Calculated properties

Compound, Case, Functional, Remark, "Si-Si distance at the transition state (a bond that the reaction forms, shorter of two) [Å]", "Si-Si distance at the transition state (a bond that the reaction forms, longer of two) [Å]", d(Si–Si) at the TS (bond cleaved) [Å], Lower limit of the transition-state imaginary frequency [cm-1]
otherwise H-saturated Si(001)(2×1) containing SB steps without rebonding, "reaction Si2H6(g) → SiH3* + SiH3* (dissociative adsorption) at two neighbouring atoms of a step's edge (bare Si and bare Si), surface cell area 4.73 nm²", r2SCAN+rVV10, its electronic state is in doubt, 2.53, 3.13, 2.54, 493